- Hf2Ru3Sb2 in R3m, at 300 K: r2SCAN meta-GGA median MFP of heat-carrying phonons 42 nm, median speed of heat-carrying phonons 2.6 km s⁻¹, median phonon lifetime (heat-carrying modes) 16 ps